Simulation summary

[PET-OMat-S (machine-learned potential)] HfTi2 (C2/m), ε = +2.4% along [001], all other strain components zero: energy relative to the unstrained cell = 5.332 meV/atom, uniaxial stress, positive in tension = 3.670 GPa
[GGA-PBE] ordered Sc0.6Al0.4N (R-3m), (11-20)-plane biaxial strain: +2%: energy relative to the unstrained cell = 11.97 meV/atom, mean in-plane stress, positive in tension = 9.192 GPa
[MEAM (force field)] Mn2FeNi (P4/mmm), (100)-plane biaxial strain: -2.25%: energy relative to the unstrained cell = -4.789 meV/atom, mean in-plane stress, positive in tension = 3.617 GPa
[r²SCAN] ordered ZnSe0.2Te0.8 (Imm2), (001)-plane biaxial strain: +1.5%: energy relative to the unstrained cell = 2.571 meV/atom, mean in-plane stress, positive in tension = 1.017 GPa
[SevenNet-l3i5 (machine-learned potential)] LaYCu2Sb4 (P4mm), (110)-plane biaxial strain: +2.4%: energy relative to the unstrained cell = 7.381 meV/atom, mean in-plane stress, positive in tension = 1.988 GPa
[GGA-PBE] MgCdS2 (P3m1), +1.5% uniaxial strain along [11-20]: energy relative to the unstrained cell = 0.791 meV/atom, uniaxial stress, positive in tension = 0.754 GPa
[GGA-PBE] ordered CdS0.25Se0.25Te0.5 (P3m1), (0001)-plane biaxial strain: -0.75%: energy relative to the unstrained cell = 0.907 meV/atom, mean in-plane stress, positive in tension = -0.542 GPa
[GGA-PBEsol] ordered NbAs0.25P0.75 (Pmm2), under uniaxial strain of -0.75% in the [010] direction: energy relative to the unstrained cell = 0.725 meV/atom, uniaxial stress, positive in tension = -1.798 GPa
[MACE-MPA-0 (machine-learned potential)] CdZn5S6 (P3m1), (0001)-plane biaxial strain: -1.5%: energy relative to the unstrained cell = 3.998 meV/atom, mean in-plane stress, positive in tension = -2.064 GPa
[SevenNet-l3i5 (machine-learned potential)] Ru3Rh2NiAl6 (Immm), strained +1.5% in shear between [001] and [100]: energy relative to the unstrained cell = 0.586 meV/atom, shear stress = 0.941 GPa
[rigid-ion Morse (force field)] monoclinic ZrO2 (P21/c), -0.75% biaxial strain in the (001) plane: energy relative to the unstrained cell = 2.253 meV/atom, mean in-plane stress, positive in tension = -4.066 GPa
[PET-OMAD-S (machine-learned potential)] C54 TiSi2 (Fddd), +2.4% biaxial strain in the (001) plane, other dimensions held: energy relative to the unstrained cell = 14.38 meV/atom, mean in-plane stress, positive in tension = 6.594 GPa